Crystal & Case & Functional & Remark & Result \\
\hline
SnCl2 adsorbed on α-cristobalite SiO2(101) with 4.9 single silanols per nm² & coverage 0.61 per nm², intact & r2SCAN+rVV10 & - & net atoms-in-molecules (Bader) charge on the adsorbate 0.00 e; adsorption-induced change in vacuum level, ΔE$_{vac}$ -0.01 eV \\
gaseous MnOF2 & name: difluorooxomanganese & ωB97M-V//ωB97X-D3(BJ) & spin-contaminated & energy of the optimised cation relative to the vertically ionised molecule -0.20 eV \\
amorphous In-Ga-Zn oxide (In:Ga:Zn = 4:2:3) & O atom (bonded to 1 In, 1 Ga and 2 Zn; 3.29 Å from the defect) at an O vacancy (charge 0; the missing O was bonded to 3 In and 1 Zn; nearest metals Zn at 1.8 Å, In at 2.1 Å, In at 2.6 Å, In at 2.7 Å and Ga at 3.1 Å) & r²SCAN & not checked against measurements; a learned potential made the glass; with the core hole its sign may differ & initial-state chemical shift of the O 1s binding energy from its mean in the defect-free film 0.08 eV; initial-state chemical shift of the O 1s XPS binding energy from the same atom's defect-free value 0.01 eV \\
interstitial H atom near the interface of Al$_2$O$_3$ with Al$_{0.25}$Ga$_{0.75}$N(0001) & 1.2 Å into the amorphous Al2O3 from interface 1, the Ga face, (0001), of Al0.25Ga0.75N against Al2O3, bonded to 1 O at charge +1, bonded to 1 Al at charge -1, Fermi level at the VBM of Al0.25Ga0.75N, against H2 molecules & HSE06 & one site in one model; not checked against measurements & E$_f$ (q = +1) -2.34 eV \\
pristine TiN(100) & MoOCl4 adsorbed on a full inhibitor layer of acetylacetone (enol) (bound by Hacac → C5H7O2* + ½ H2; 3.4 per nm²), less one molecule per cell,, 1.78 nm² supercell & r2SCAN+rVV10 & - & shortest distance from the molecule's Cl to the surface's Ti 2.49 angstrom; precursor Mo height relative to the top of the undisturbed layer (highest heavy atom) -0.7 angstrom; sum of the Bader net atomic charges over the adsorbed molecule -1.30 e \\
gaseous RuO(OH) & name: hydroxooxoruthenium & ωB97M-V//ωB97X-D3(BJ) & not checked against measurements; a ground state's spin is unsure & vertical ionization energy 8.50 eV; IP_ad 8.38 eV; vertical electron affinity EA_v 1.39 eV; AEA 1.55 eV; anion VDE 1.64 eV \\
dissociation of adsorbed O$_3$ into adsorbed O$_2$ and O on O-precovered Ir(111) (5.8 O atoms per nm²) & surface cell area 1.03 nm² & harmonic transition-state theory on rev-vdW-DF2 & this method missed its lab check on clean surfaces' barriers; an adsorbed state may be short-lived; it may split as it lands; no saddle was found on the path & log₁₀ of the forward rate constant k$_f$ (s⁻¹) at 200 °C 13.0; log₁₀ of the forward rate constant k$_f$ (s⁻¹) at 300 °C 13.0; log₁₀ of the forward rate constant k$_f$ (s⁻¹) at 400 °C 13.1 \\
B1-SrO/B1-BaO (110) superlattice & alternating 1 and 1 cation planes, zero stress & LDA & not checked against measurements & energy relative to 0.5 rock-salt SrO + 0.5 rock-salt BaO 99.7 meV per formula unit \\
AlH2Cl adsorbed on Mo(110) & - & detailed balance with unit sticking on optB88-vdW//rev-vdW-DF2 & the same calculation in rev-vdW-DF2 missed its lab check on binding energies; some starts fell apart, so it may be short-lived & log10 of the thermal desorption rate constant k$_{des}$ in s⁻¹ at 200 °C -14.8; log10 of the thermal desorption rate constant k$_{des}$ in s⁻¹ at 300 °C -9.3; log10 of the thermal desorption rate constant k$_{des}$ in s⁻¹ at 400 °C -5.6 \\
tetragonal perovskite lead(II) titanate & substitutional Ta impurity at the Ti site (Ta$_\text{Ti}$) & r2SCAN with HSE06 band edges & this method missed its lab check on levels & ZPL position for hole capture by a center of charge 0 2.89 eV; Franck-Condon shift d$_{FC}$ for capture of a hole by a center of charge 0 0.56 eV; mean phonon energy of the q → q + 1 hole-capture transition with q = 0 79 meV; lower bound on the Huang–Rhys factor S for hole capture in charge state 0 7.0; classical NMP hole-capture barrier (initial charge state 0) 2.44 eV; PL band width W(300 K) for hole capture by the 0 state 0.52 eV \\
TiO$_2$ (anatase, 16 f.u.) with 2 of the Ti sites occupied by Sc and 1 of the O sites vacant & stress-free, lowest-energy arrangement identified & HSE06 on r2SCAN+rVV10 geometries & the same calculation in r2SCAN+rVV10 missed its lab check; the rutile cell can't hold a distortion that may lower it; these methods wrongly put other TiO2 phases below rutile & energy relative to rutile -72.7 meV per formula unit \\
gas-phase reaction MoF5Cl → MoF5 + Cl & - & a collision-limit estimate on ωB97M(2)//PBE0-D3(BJ) & not checked against measurements & log10 k$_∞$ (s⁻¹), upper bound, 200 °C -4.7; log10 k$_∞$ (s⁻¹), upper bound, 300 °C -0.8; log10 k$_∞$ (s⁻¹), upper bound, 400 °C 1.9 \\
Cl* + H$_2$O* → OH* + HCl* on Si-terminated CoSi$_2$(111) & - & RPBE//rev-vdW-DF2 & not checked against measurements & reaction energy with each species adsorbed separately 0.18 eV \\
SiBrI$_2$* → SiI$_2$* + Br* on the Si-terminated (10$\bar{1}$1) surface of hexagonal MoSi$_2$ & - & harmonic transition-state theory on optB88-vdW//rev-vdW-DF2 & the same calculation in rev-vdW-DF2 missed its lab check on barriers; the surface itself rearranges & log₁₀ of the forward rate constant k$_f$ (s⁻¹) at 200 °C 9.6; log₁₀ of the forward rate constant k$_f$ (s⁻¹) at 300 °C 10.2; log₁₀ of the forward rate constant k$_f$ (s⁻¹) at 400 °C 10.6; lg(k$_{rev}$/s⁻¹) at 300 °C, site-normalised, unit coverages 3.4 \\
gas-phase reaction La(OEt)3 + H2O → La(OH)(OEt)2 + EtOH & - & transition-state theory on r2SCAN-D4//PBE0-D3(BJ) & not checked against measurements; the saddle lies below the separated products; the reactants first form a complex; the barrier from the reactants' complex may be much higher & log10 of the rate per molecule in s⁻¹ at a co-reactant partial pressure of 100 Pa and 400 °C 6.9 \\
a-InGaZnO$_4$ (cooling rate 270 K/ps) & O atom (bonded to 3 In and 1 Zn; 3.75 Å from the defect) at interstitial H (charge -1; as a hydroxyl; nearest metals Zn at 2.6 Å, Zn at 2.7 Å, Zn at 2.8 Å, In at 2.9 Å and In at 3.3 Å) & HSE06 on r2SCAN geometries & such values missed their lab check; a learned potential made the glass; metals trap two of the electrons, and in HSE06 such forms are almost never as stable as charge +1; includes a lasting rearrangement of the glass; the sign means little, as η is near 1 & NQCC C_Q for ¹⁷O 2.14 MHz \\